Computed values

compound, space group, case, functional, result
HfNbInC, P63mc, (20-21) surface, r²SCAN, surface energy γ 2.0 J m-2
Na2Sr6Ir, #225, -, r2SCAN+rVV10, ρ 3.03 g/cm³; formation energy with respect to competing phases 10 meV atom⁻¹; cohesive energy (E_coh) 2.48 eV/atom; DOS at E_F 0.54 per eV per atom